SevenNet-l3i5 (machine-learned potential) run on LaTiSbO6 (P312, trigonal) finished: formation energy = -2.6 eV per atom
DFT-HSE06 run on CuSe (C2/m) (remark: doubtful: it includes the strain energy of another functional's geometry) finished: formation energy = -0.1 eV per atom [observed: CuSe (α, P63/mmc): formation enthalpy -39.5 kJ/mol (298.15 K, direct synthesis calorimetry)]
r²SCAN-L run on Ba2Mg6Si2Ge (Imm2, orthorhombic) (remark: doubtful: it includes the strain energy of another functional's geometry) finished: formation energy = -0.3 eV per atom
DFT-r2SCAN run on ordered SrTe0.75S0.25 (Pm-3m, cubic) finished: formation energy = -2.1 eV per atom
DFT-r2SCAN run on manganese copper germanide (MnCu14Ge) (P4/mmm, tetragonal) finished: formation energy = 0.0 eV per atom
MACE-MPA-0 (machine-learned potential) run on intermetallic CrRh2 (Pnma, orthorhombic) finished: formation energy = -0.1 eV per atom
MACE-MPA-0 (machine-learned potential) run on mercury manganese selenide (HgMn6Se7) (I-4m2, tetragonal) finished: formation energy = -0.4 eV per atom
rev-vdW-DF2 run on HfSSe (P2, monoclinic) (remark: doubtful: it relaxed to a cell whose proportions differ from the given one's by over 8%) finished: formation energy = -1.2 eV per atom
DFT-PBEsol run on Na2InBS4 (I-4, tetragonal) finished: formation energy = -0.8 eV per atom
DFT (LDA) run on RbMg4PAs2 (P4/mmm, tetragonal) finished: formation energy = -0.7 eV per atom
DFT (LDA) run on TiMn2In (P4/mmm) (remark: doubtful: it includes the strain energy of another functional's geometry) finished: formation energy = 0.1 eV per atom
PET-OMat-S (machine-learned potential) run on SnHg5SeTe5 (Pm, monoclinic) finished: formation energy = -0.1 eV per atom
PET-MAD-S 1.6 (machine-learned potential) run on HfZr3Ti3In (P3m1) finished: formation energy = -0.1 eV per atom
RPA@r²SCAN run on PdSiS4 (P2/m, monoclinic) (remark: doubtful: it includes the strain energy of another functional's geometry) finished: formation energy = -0.6 eV per atom
DFT (LDA) run on Mo2ReS4Se2 (Cm, monoclinic) (remark: doubtful: it includes the strain energy of another functional's geometry) finished: formation energy = -0.8 eV per atom
DFT-r2SCAN run on HfZr2S2Te3Se (P1, triclinic) (remark: doubtful: it includes the strain energy of another functional's geometry) finished: formation energy = -1.4 eV per atom
DFT-r2SCAN run on intermetallic Zr2Sn (P4/nmm, tetragonal) finished: formation energy = -0.5 eV per atom
rev-vdW-DF2 run on ZrGe2S3Se3 (Cm) finished: formation energy = -0.6 eV per atom
MACE-MPA-0 (machine-learned potential) run on intermetallic Zr2Cd3Ga (Fmmm, orthorhombic) finished: formation energy = -0.2 eV per atom
DFT-PBEsol run on ScVB2O6 (R-3) finished: formation energy = -2.7 eV per atom
DFT-r2SCAN run on intermetallic MoAg (R-3m, rhombohedral) finished: formation energy = 0.6 eV per atom
SevenNet-l3i5 (machine-learned potential) run on samarium lutetium silicide (SmLuSi) (I4/mmm, tetragonal) finished: formation energy = -0.6 eV per atom
DFT-HSE06 run on NbMo2Pt2Si6 (Cm) finished: formation energy = -0.4 eV per atom
MACE-MPA-0 (machine-learned potential) run on intermetallic MoCo2Pt (I4/mmm, tetragonal) finished: formation energy = -0.1 eV per atom
DFT-PBEsol run on Ba2Au2Te2Se (C2/m, monoclinic) finished: formation energy = -1.0 eV per atom
DFT-PBEsol run on intermetallic Mg2ZrCu (P4/mmm, tetragonal) finished: formation energy = 0.0 eV per atom
PET-OMat-S (machine-learned potential) run on titanium platinum telluride (TiPtTe4) (P2/m, monoclinic) (remark: doubtful: it includes the strain energy of another functional's geometry) finished: formation energy = -0.5 eV per atom
PET-OMat-S+D3(BJ) (machine-learned potential) run on yttrium copper telluride (YCuTe2) (P-3m1, trigonal) finished: formation energy = -0.8 eV per atom
SOGGA11 run on chromium vanadium titanium nitride (CrVTiN3) (P3m1, trigonal) (remark: not the ground state) finished: formation energy = -1.1 eV per atom
SevenNet-l3i5 (machine-learned potential) run on intermetallic Co2PtNi4 (Imm2, orthorhombic) finished: formation energy = 0.0 eV per atom
optB88-vdW run on PbGe2SSe2 (P3m1, trigonal) finished: formation energy = -0.4 eV per atom
PET-OMat-S (machine-learned potential) run on intermetallic MnFe2Pt2Ni (P4/mmm, tetragonal) (remark: not the ground state) finished: formation energy = -0.2 eV per atom